Calculated properties

DFT (PBEsol) predicts that KCrAs (P4/nmm) has a formation energy of -0.19 eV per atom.
DFT (PBE) predicts that ordered Sc0.5In0.5N (P3m1) has a formation energy of -0.77 eV per atom.
r2SCAN+rVV10 gives Mg2CdZnO4 (P4/mmm) (remark: doubtful: it includes the strain energy of another functional's geometry) a formation energy of -2.14 eV per atom.
PBE+D3(BJ) gives TaReS4 (P-6m2) a formation energy of -0.81 eV per atom.